NiSiP2 [P-4m2], -0.5% biaxial strain in the (001) plane
functional: r²SCAN
lattice parameter a: 3.454 Å
c lattice constant: 5.547 Å
mass per unit volume: 3.732 g/cm3
⟨dNN⟩: 2.203 Å
shortest Ni–neighbor distance in the first coordination shell: 2.190 Å
maximum first-shell bond length around nickel: 2.190 Å

potassium tribromide [R-3m]
functional: HSE
lattice parameter a: 5.346 Å
c lattice constant: 23.34 Å
mass per unit volume: 2.404 g/cm3
⟨dNN⟩: 2.743 Å

ScSe2 [C2/m]
functional: r²SCAN
lattice parameter a: 14.26 Å
unit cell dimension b: 3.896 Å
c lattice constant: 5.373 Å
mass per unit volume: 4.580 g/cm3
⟨dNN⟩: 2.583 Å
cell angle beta (conventional cell): 99.56 °

digallium trisulfide [Cm]
functional: HSE
lattice parameter a: 16.17 Å
unit cell dimension b: 3.680 Å
c lattice constant: 9.003 Å
mass per unit volume: 3.214 g/cm3
⟨dNN⟩: 2.237 Å
cell angle beta (conventional cell): 114.7 °
lab value: Ga2S3 (monoclinic, wurtzite superstructure, Cc): density 3.77 g/cm³

Nd2MnReSn2 [P-4m2]
functional: GGA-PBEsol
remark: doubtful
lattice parameter a: 4.432 Å
c lattice constant: 7.135 Å
mass per unit volume: 9.087 g/cm3
⟨dNN⟩: 2.846 Å
shortest Mn–neighbor distance in the first coordination shell: 2.715 Å
maximum first-shell bond length around manganese: 2.715 Å

NiPtAg4Cu10 [Pm], -1.5% uniaxial strain along [001]
functional: r²SCAN
lattice parameter a: 4.599 Å
unit cell dimension b: 2.712 Å
c lattice constant: 16.89 Å
mass per unit volume: 10.44 g/cm3
⟨dNN⟩: 2.554 Å
shortest Ag–neighbor distance in the first coordination shell: 2.659 Å

NiTa2Se6 [C2/m], at 1.5 GPa
functional: r2SCAN+rVV10
lattice parameter a: 12.30 Å
unit cell dimension b: 3.374 Å
c lattice constant: 10.24 Å
mass per unit volume: 7.851 g/cm3
⟨dNN⟩: 2.440 Å
shortest Ni–neighbor distance in the first coordination shell: 2.304 Å

Mn4FeIr3 [I4/mmm]
functional: GGA-PBEsol
lattice parameter a: 4.150 Å
c lattice constant: 11.91 Å
mass per unit volume: 13.80 g/cm3
⟨dNN⟩: 2.537 Å

BaIn4Sb2 [C2/m]
functional: GGA-PBEsol
lattice parameter a: 11.95 Å
unit cell dimension b: 5.085 Å
c lattice constant: 8.895 Å
mass per unit volume: 6.679 g/cm3
⟨dNN⟩: 2.984 Å
cell angle beta (conventional cell): 129.4 °

BaCaTi2O6 [Pmm2]
functional: HSE
lattice parameter a: 3.879 Å
unit cell dimension b: 5.573 Å
c lattice constant: 5.637 Å
mass per unit volume: 5.030 g/cm3
⟨dNN⟩: 2.011 Å
shortest Ca–neighbor distance in the first coordination shell: 2.402 Å

hexagonal Sb2Te, -3% uniaxial strain along [11-20]
functional: r2SCAN+D3(BJ)
lattice parameter a: 4.304 Å
c lattice constant: 18.04 Å
mass per unit volume: 6.519 g/cm3
⟨dNN⟩: 2.959 Å
shortest Te–neighbor distance in the first coordination shell: 2.981 Å
maximum first-shell bond length around tellurium: 3.161 Å
lab value: unstrained Sb2Te (trigonal, P-3m1): a = 4.274, c = 17.652 Å

ScAgHfS4 [Imma]
functional: HSE
lattice parameter a: 7.524 Å
unit cell dimension b: 7.604 Å
c lattice constant: 10.73 Å
mass per unit volume: 4.972 g/cm3
⟨dNN⟩: 2.525 Å
shortest Hf–neighbor distance in the first coordination shell: 2.526 Å